DFT results

Compound; Space group; System; Theory; Remark; Result
gas-phase reaction AlCl2(NiPr2) → AlCl2 + NiPr2; -; -; PBE0-D3(BJ); -; "r(Al-N), leaving ligand, reactant geometry 1.758 Å; summed Wiberg-Mayer bond order to the departing ligand 0.94; inverse compliance constant of the breaking bond 407 N/m; Bader charge of the leaving ligand in the reactant -0.76 e; electronic bond dissociation energy without fragment relaxation 391 kJ/mol"
aqueous [Zn(C6H4O2)2]²⁻; -; "distorted tetrahedral, singlet, ligand bound by 4 phenolic O; ligand, in any protonation state: catecholate"; B3LYP-D4/C-PCM with no outer waters; -; largest harmonic vibrational wave number ν̃ 3181 cm⁻¹
α-cristobalite SiO2(101) with 4.9 single silanols per nm²; -; "band of the bend of OH bonded to Si (the highest in wavenumber of 3 such; one mode per cell) at the reacting site before the step Hf-O-H* + HfCl4 → Hf-O-HfCl3* + HCl (earlier: HfCl4 binds at O-H and loses Cl as HCl, then H2O replaces the grafted group's Cl with OH, releasing HCl (three times)), 1.6 nm² cell"; r2SCAN+rVV10; not checked against measurements; surface-normal component of the infrared intensity per cell 44 km/mol
a-InGaZnO4 (low density, 5.53 g/cc); -; O atom (bonded to 1 In, 1 Ga and 2 Zn at 1.87 to 2.30 Å), pristine, quenched model 4; r2SCAN meta-GGA; "such values missed their lab check; a learned potential made the glass"; "¹⁷O C_Q -1.90 MHz; quadrupolar asymmetry parameter η_Q 0.46"
SiH3Cl* -> SiH3* + Cl* on PtSi(011) with Si termination, in the b < a < c setting; -; -; harmonic transition-state theory on r2SCAN+rVV10//rev-vdW-DF2; the same calculation in rev-vdW-DF2 missed its lab check on barriers; "log10 of the forward rate constant in s⁻¹ at 200 °C 7.4; log10 of the forward rate constant in s⁻¹ at 300 °C 8.2; log10 of the forward rate constant in s⁻¹ at 400 °C 8.7; log10 k_b (s⁻¹ per site, unit coverages) at 300 °C -5.7; log10 of the reactive uptake coefficient per gas-surface collision at T = 300 °C -4.0"
substitutional Si on Ni sites at the (101) twin boundary of MnP-type NiSi; -; substituting on the most compressed Ni site, one antisite atom per 1.01 nm²; r2SCAN meta-GGA; not checked against measurements; energy change on moving the solute from a substitutional site in bulk NiSi to the segregation site -0.69 eV
amorphous In-Ga-Zn oxide (In:Ga:Zn = 1:2:1); -; "In atom (neighbours O at 2.10, 2.13, 2.13, 2.20, 2.26 and 2.34 Å; nearest metal Zn at 3.07 Å; 4.94 Å from the defect) at an O vacancy (charge +1; the missing O was bonded to 1 In and 2 Zn; nearest metals Zn at 1.8 Å, In at 1.8 Å, Zn at 1.9 Å, Ga at 3.5 Å and Ga at 3.7 Å)"; r2SCAN meta-GGA; "a learned potential made the glass; this form is never the stable one in HSE06"; "atomic s spin population ρ_s in the PAW sphere 0.002 electrons; spin-up minus spin-down p occupancy of the atom's PAW sphere 0.001 electrons; atomic d spin population ρ_d within the PAW radius 0.000 electrons"
BuSH adsorbed on hydroxylated monoclinic ZrO2(-111), with 4.5 bridging OH per nm²; -; coverage 0.75 per nm², reacted: split into C4H9S (on Zr) and H (on O), 1 S-H bond opened; r2SCAN+rVV10; "not checked against measurements; other products may be lower"; energy change on reactive adsorption of the gas-phase molecule (negative if exothermic) -1.28 eV
bare TiN(100); -; full inhibitor layer of pyrrole (bound by pyrrole → C4H4N* + ½ H2), 1.78 nm² cell, 3.9 molecules per nm²; RPBE//r2SCAN+rVV10; r2SCAN+rVV10 missed its lab check on layers' densities and losses; "average ΔE of reaction per molecule 0.12 eV; reaction energy of putting back the most weakly held molecule 0.65 eV"
pristine Cu2O(111); -; ordered monolayer of the carboxylic acid C3H6O2 (R-COOH → RCOO* + H*, R = ethyl, H* on a surface anion), coverage 3.23 molecules nm⁻², 1 per surface cell; BEEF-vdW on rev-vdW-DF2 geometries; "this kind of calculation missed its lab check; such changes were mostly too negative; a non-stoichiometric surface may be more stable; protons moved, so the layer isn't quite the equation's product; includes a rearrangement of the surface"; work function change upon coating (vacuum level shift, no band bending) -1.39 eV
one tantalum atom incorporated on the cobalt sublattice of CoSi2 at 3.8 Å below the silicon-terminated (111) face; -; Ta shifts off the site during geometry optimization; rev-vdW-DF2; "this method missed its lab check on pure metals; the thin clean slab is slightly more stable with its upper planes slid"; reaction energy for substituting Ta for Co, consuming solid Ta and forming ferromagnetic solid Co 2.40 eV
SiGe (F-43m) with Sb replacing 1.56% of the Ge atoms (3.7×10²⁰ cm⁻³); -; non-SOC calculation, ordered alloy host at its undoped r2SCAN lattice constants, periodic neutral impurity array; TASK on r2SCAN geometries; not checked against measurements; E_F − E_CBM of the pure host at equal electron concentration with a homogeneous compensating background charge 0.148 eV
asymmetric 24° boundary between (-2 -8 10 5)- and (-11 5 6 3)-terminated grains of hcp Ru; -; -; r2SCAN + Landauer transport; this method missed its lab check; "AR 0.761 fΩ m²; average probability of electron reflection 53.7 %; area-normalized Landauer conductance 0.7057 ×10¹⁵ S/m²"
HfCl4 on hydroxylated rutile SnO2 (110) with 4.7 on-top OH and 4.7 bridging OH groups per nm²; -; non-dissociative adsorption, θ = 0.78 nm⁻²; r2SCAN+rVV10; "not checked against measurements; depends on the slab's thickness"; adsorption energy, negative when adsorption is favourable -1.91 eV
GaCl3 adsorbed on Si(100)-(2×1), with one H on each dimer atom; -; coverage 0.85 per nm², reacted: 1 of its Cl on 1 Si, its Ga on 1 Si, inserted into a surface bond, and in the surface 1 Si-Si bond opened; r2SCAN+rVV10; "not checked against measurements; counts from the monomer, though the vapour can be largely dimers; other products may be lower"; energy change on reactive adsorption of the gas-phase molecule (negative if exothermic) -0.78 eV
O vacancy close to the GaN(0001)/Al2O3 interface; -; a-Al2O3 on Ga-face GaN(0001), interface 1, 0.8 Å into the a-Al2O3, 2 Al + 1 Ga neighbours; HISS; "one site in one model; a metastable level in HSE06; the same calculation in HSE06 missed its lab check"; (+1/0) charge transition level above the VBM of GaN 2.29 eV
alpha-Al2O3; -; complex formed by hydrogen in an interstitial position and a germanium dopant on an aluminum site, charge state -2; r2SCAN meta-GGA; -; "⟨q_Bader⟩ over 3 O atoms at 2.0 Å from the defect centre -1.61 e; QTAIM charge of a single Al atom 2.5 Å away from the defect centre 2.52 e; ⟨q_Bader⟩ over 3 O atoms at 2.6 Å from the defect centre -1.68 e; QTAIM charge of a single Al atom 2.9 Å away from the defect centre 2.52 e; ⟨q_Bader⟩ over 3 Al atoms at 3.0 Å from the defect centre 2.52 e; ⟨q_Bader⟩ over 3 O atoms at 3.2 Å from the defect centre -1.65 e"
isolated Ir adatom on strained Ta(110) (in-plane ε_xx = ε_yy = −3%); -; -; RPBE; the same calculation in r2SCAN+rVV10 missed its lab check on metal adatoms; atomic adsorption energy with respect to the isolated atom (negative means binding) -7.601 eV
amorphous In-Ga-Zn oxide (In:Ga:Zn = 3:1:2); -; "O atom (bonded to 4 In; 3.37 Å from the defect) at an O vacancy holding one H (charge +1; as H on metal; the missing O was bonded to 3 In; nearest metals In at 2.0 Å, In at 2.0 Å, In at 2.2 Å, Ga at 3.5 Å and Zn at 3.7 Å)"; r2SCAN meta-GGA; "not checked against measurements; a learned potential made the glass; without the cell's charged background, about 0.2 eV higher per unit of positive charge; with the core hole its sign may differ"; "initial-state O 1s core-level shift (CLS) from the mean O binding energy in the defect-free film 0.51 eV; O 1s binding energy shift in the initial-state approximation, relative to the same atom without the defect 0.17 eV"
a-HfO2 slab with 6.7 surface OH per nm²; -; inhibitor layer of pyrrole (bound by pyrrole + OH* → C4H4N* + H2O), lateral cell area: 1.19 nm²; ωB97M-V//r2SCAN+rVV10; "r2SCAN+rVV10 missed its lab check on layers' densities and losses; one patch of a glass that a learned potential made"; "reaction energy per molecule for raising the grafting density from 0 to 0.8 nm⁻² 0.13 eV; reaction energy per molecule for raising the grafting density from 0.8 to 1.7 nm⁻² 0.47 eV; reaction energy per molecule for raising the grafting density from 1.7 to 2.5 nm⁻² 0.48 eV"
Al3Sc; #221; magnesium diffusion via vacancies, replacing aluminum, with an aluminum-site vacancy as its partner; r2SCAN meta-GGA; this method missed its lab check; diffusion activation energy at constant vacancy concentration 1.11 eV
TaN; #187; aluminum diffusion via vacancies, replacing nitrogen, with a nitrogen-site vacancy as its partner; RPBE on r2SCAN geometries; "the same calculation in r2SCAN missed its lab check; may not be converged with the cell's size; an upper bound"; diffusion activation energy at constant vacancy concentration 2.92 eV
gas-phase dissociative electron attachment e⁻ + BBr3(SMe2) → BBr3⁻ + Me2S; -; -; r2SCAN-D4//ωB97X-D3(BJ); not checked against measurements; minimum energy thermochemically required for the reaction at 0 K -0.21 eV
LaF3(0001) facet; -; ligand transfer F* + SiCl4 → Cl* + SiFCl3, which hands Cl to a top La atom (originally bonded to 9 F), lateral cell area of 1.33 nm²; transition-state theory on HSE06-D3(BJ)//r2SCAN+rVV10; "r2SCAN+rVV10 missed its lab check on barriers; other bonds change too"; "log10 of the pseudo-first-order rate constant in s⁻¹ per free site, from the gas at 1 Torr and 250 °C 4.4; log10 of the pseudo-first-order rate constant in s⁻¹ per free site, from the gas at 1 Torr and 350 °C 3.9; log10 k (k in s⁻¹) at 150 °C, starting from the adsorbed state 8.6; log10 k (k in s⁻¹) at 250 °C, starting from the adsorbed state 9.4; log10 k (k in s⁻¹) at 350 °C, starting from the adsorbed state 10.0"